Simulation summary

RPBE ΔSCF on r²SCAN+rVV10 geometries gives an F atom (bonded to Ta, and to Ru of the surface; one of 3 alike) of intact adsorbed TaF5 on pristine ruthenium (0001) substrate (adsorbed at a surface density of 0.99 × 10¹⁴ per cm²) (remark: not checked against measurements) a ΔEB(F 1s) + Φ(adsorbate-free surface), relative to the average over 5 F bonded to Ta in gaseous TaF5 of -3.65 eV.
r²SCAN+rVV10 gives an antiparallel bilayer of CdI2-type ZnBr2 with its upper layer shifted 5/12 of the cell's long diagonal from AbC CbA stacking (sites lettered from the bottom, anions in capitals, AbC AcB is at 1/3) (remark: not checked against measurements) a stacking energy ΔE_stack relative to the AbC AcB registry of 6.19 meV per unit cell, a distance from the top atomic plane of the lower layer to the bottom atomic plane of the upper layer of 3.351 Å and a dipole potential step (upper vacuum relative to lower vacuum) of 0.9 mV.
rev-vdW-DF2//r²SCAN+rVV10 gives the removal of one surface atom as NF3(g) on NbN(100), starting from the clean surface, with 2.6 N per nm² each exchanged for 3 F (surface unit cell of 0.78 nm²) (remark: not checked against measurements; an upper bound) a ΔE_removal at the most favorable site found, with any ligands drawn from the surface of 12.62 eV.
PBE0-D3(BJ)//ωB97X-D3(BJ) predicts that the product complex for the gas-phase ligand-exchange reaction ZrF4 + TiCl4 → ZrClF3 + TiCl3F (multiplicity = 1) (remark: not checked against measurements) has a ΔH_298 with respect to the isolated reactants of -43.7 kJ mol⁻¹.
DD-PBE0 on HSE06 geometries predicts that a defect pair of a F-for-O substitution and a Mg-for-Ti substitution in rutile titanium(IV) oxide (defect charge 0, electron spin 1/2, point symmetry ~C1) (remark: this charge is never the stable one) has a net unpaired spin on all fluorine atoms combined of 0.00 electrons, a net unpaired spin on all magnesium atoms combined of 0.00 electrons, a net unpaired spin on all oxygen atoms combined of 1.07 electrons and a net unpaired spin on all titanium atoms combined of -0.06 electrons.
r2SCAN gives a Ru-for-N substitution in Ta4N5 (space group No. 87) (most stable of the symmetry-inequivalent sites) (remark: not checked against measurements) an E_sol(Ru) vs. bulk Ru and N2 of 4.07 eV.
DD-PBE0 on HSE06 geometries predicts that a vanadium-for-Ga substitution in gallium monoarsenide (GaAs) (-1 charge state, S = 3/2, near-C3v symmetry) has a net unpaired spin on all arsenic atoms combined of 0.09 electrons, a net unpaired spin on all gallium atoms combined of 0.25 electrons and a net unpaired spin on all vanadium atoms combined of 2.66 electrons.
PBE0-D3(BJ) on r²SCAN+rVV10 geometries predicts that the reaction Si-H + HCl → Si-Cl + H2 of one molecule with one Si-H bond in a-SiCN:H (21 at.% H, Si46N32C26H28) (one representative site, reacting bond 1.5 Å, attacked Si coordinated by H (1.50 Å) and 3 C (1.82, 1.84, 1.88 Å), leaving H by 1 Si) (remark: the glass is a bond-switching model; this glass's gap and easiest reactions may be those of defects) has a theoretical supercell bandgap at the Γ point prior to insertion of the molecule of 3.17 eV, a theoretical Eg(Γ) of the cell in the reactant complex of 2.79 eV, a theoretical band gap Eg at Γ for the transition structure of 2.69 eV and a theoretical Γ-point band gap of the product supercell of 3.12 eV.
DD-PBE0 on HSE06 geometries predicts that N on O's site next to Zn on Ga's site in beta-Ga2O3 (space group C2/m) (charge +3, spin 1/2, on the Ga site with 4 O at a mean 1.84 Å and the O site with 3 Ga at a mean 1.91 Å, about Cs symmetry, nucleus: N with 2 O at 1.36 Å, part of the defect and with the most spin) has an a_iso(¹⁴N) of 39.9 MHz, a ¹⁴N anisotropic hyperfine constant b (A∥ = a + 2b) of 40.7 MHz, a quadrupolar coupling constant CQ for nitrogen-14 of 4.61 MHz and an integrated spin magnetization in the atom's Voronoi volume of 0.663 electrons.
DD-PBE0 on HSE06 geometries predicts that a defect pair of an Y-for-Zr substitution and H in an interstitial position in baddeleyite (zirconium(IV) oxide) (charge -1, spin 1/2, about C1 symmetry, nucleus: Zr with 7 O at 2.14 to 2.26 Å and 1 H at 2.35 Å, with the most spin) (remark: this charge is never the stable one) has an integrated spin magnetization in the atom's Voronoi volume of 0.352 electrons.
TASK on r²SCAN geometries predicts that AlAs (F-43m) with a substitutional cadmium concentration of 1.4×10²¹ cm⁻³ (6.25% of the aluminum sublattice) (neutral dopants arranged periodically, fixed undoped r2SCAN cell, without spin-orbit interaction) (remark: not checked against measurements) has an rms hole–impurity matrix element times supercell volume at momentum transfer 0.78 Å⁻¹, 0.18 eV from the band edge of 120 eV Å³.
TASK gives a missing Si atom close to the Al2O3/Si(001) heterointerface (0.4 Å into the Si from interface 2, the lower (001) face of Si against Al2O3, at a site bonded to 2 O + 2 Si) (remark: one site in one model; includes a wider rearrangement of the stack; not converged with the cell's size; the same calculation in HSE06 missed its lab check) a defect effective U parameter centered on charge state -1 of 0.43 eV.
BEEF-vdW on rev-vdW-DF2 geometries gives an ordered monolayer of the phosphonic acid C6H7O3P (R-PO(OH)2 → RPO3H* + ½ H2, R = phenyl) on unfunctionalized NiAl(110) (remark: not checked against measurements; a small difference, which magnifies errors) a ΔE per added molecule (3.46 → 4.33 molecules/nm², ΔE < 0 favorable) of -1.3 eV.
harmonic transition-state theory on rev-vdW-DF2 gives Cu(CH3CH(CH3)NC(CH3)NC(CH3)CH3)* ⟶ Cu* + CH3CH(CH3)NC(CH3)NC(CH3)CH3* over the mixed Al/Cu termination of θ-phase CuAl2(101) (remark: this method missed its lab check on barriers) a log₁₀ of the forward rate constant kf (s⁻¹) at 200 °C of 10.6, a log₁₀ of the forward rate constant kf (s⁻¹) at 300 °C of 11.0, a log₁₀ of the forward rate constant kf (s⁻¹) at 400 °C of 11.2 and a lg(k_rev/s⁻¹) at 300 °C, site-normalised, unit coverages of 9.0.
B2GP-PLYP-D3(BJ)//ωB97X-D3(BJ) gives the gas-phase dissociation CoCp(C4H6) → Co(C4H6) + Cp (ligand: butadiene) (remark: not checked against measurements; the double hybrid and the other functionals disagree; a ground state's spin is unsure) an energy required to break the bond at T = 0 K of 5.46 eV.
r²SCAN+rVV10 predicts that the reaction N-TaCl4* + NH2 → N-TaCl3(NH2)* + Cl (ligand's substitution by a radical; following N-H* + TaCl5 → N-TaCl4* + HCl; the grafted Ta is bonded to one N of the surface) on θ-phase TaN(0001) with one monolayer of NH occupying the lattice sites of the next N layer (surface cell area 0.89 nm²) (remark: not checked against measurements; its electronic state is in doubt) has an activation barrier relative to the adsorbed state of 0.37 eV, a ΔETS with reactants at infinite separation as reference of -0.73 eV, an Ea,rev (from adsorbed products) of 1.01 eV and a max(Ej − Ei) over all states i and later states j of the reaction path, including the desorbed state of 2.19 eV.
BEEF-vdW on rev-vdW-DF2 geometries predicts that an ordered monolayer of the carboxylic acid C13H10O2 (R-COOH → RCOO* + ½ H2, R = biphenyl-4-yl) on bare Al(111) (3.63 molecules per nm², 1 per cell) (remark: not checked against measurements; a thicker slab binds a little more weakly) has a grafting energy per molecule from the vapour onto the ungrafted surface (favourable when negative) of -2.08 eV.
r²SCAN on HSE06 geometries gives a Re-for-Al substitution in corundum (aluminum(III) oxide) (charge +1, spin 3/2, about C3 symmetry, nucleus: Re with 6 O at 1.98 to 2.02 Å, part of the defect and with the most spin) an integrated spin magnetization in the atom's Voronoi volume of 2.218 electrons.
rev-vdW-DF2 gives CH3CH(CH3)NCHCHNC(CH3)CH3* on NiSi(010) (Ni/Si termination, cell with b < a < c) a net charge of the adsorbed species by Bader analysis of -1.94 e, a ΔΦ upon adsorption (1 adsorbate per 1.73 nm²) of -0.73 eV and a highest harmonic vibrational frequency of the adsorbate of 3111 1/cm.
HSE06-D3(BJ)//r²SCAN+rVV10 predicts that the etch step CF4(g) → CF3 (near the surface, with no covalent bond to it) + F (on 1 Cu), with the surface's Cu-Cu and Cu-Cu formed (CF4 breaking its C-F bond) on bare Cu2O(111) (1.24 nm² cell) (remark: not checked against measurements; its electronic state is in doubt; the surface is metastable, as it has a lower form) has an activation barrier relative to the adsorbed reactants of 2.20 eV, a saddle-point energy relative to the separated-reactant asymptote of 2.02 eV, an Ea,rev of 0.10 eV and an overall Ea (max. rise from any state to a later state) of 2.20 eV.
r²SCAN+rVV10 gives a Ce-for-Mo substitution in rhombohedral moly disulfide (remark: this charge state isn't settled) a Bader charge on Ce for defect charge state q = 0 of 1.68 e.
r²SCAN on HSE06 geometries predicts that a defect pair of a Ca-for-Hf substitution and a Zr-for-Hf substitution in monoclinic hafnium(IV) oxide (charge -1, spin 1/2, about C1 symmetry, nucleus: Hf with 7 O at 2.03 to 2.34 Å, 2.04 Å from the atom with the most spin) (remark: this charge is never the stable one; the isotropic part lacks core polarization) has an isotropic hyperfine coupling constant of ¹⁷⁷Hf of -23.1 MHz and a dipolar ¹⁷⁷Hf hyperfine coupling constant T (A∥ = a_iso + 2T) of -0.98 MHz.
PBEsol predicts that the band of the torsion of OH bonded to Hf (one mode per cell) at the reacting site before the step Hf-O-H* + Zr(NMe2)4 → Hf-O-Zr(NMe2)3* + HNMe2 (earlier: HfCl4 binds at O-H and loses Cl as HCl, then H2O replaces the grafted group's Cl with OH, releasing HCl (three times)) on α-cristobalite SiO2(101) surface with 4.9 single silanol groups per nm² (1.6 nm² supercell) (remark: such values missed their lab check in r2SCAN+rVV10; less sure, as it couples to atoms that were held) has a harm. freq. of 419 1/cm.
a collision-limit estimate on ωB97M-V//PBE0-D3(BJ) with Lindemann falloff predicts that the gas-phase reaction BH2N(C(CH3)(NCH3))(CH3) → BH2N(C(CH3)(N))(CH3) + CH3 (remark: not checked against measurements) has a log10(k_max / s⁻¹) at 300 °C in 100 Pa N2, with k_max an upper bound on the rate constant of -10.3.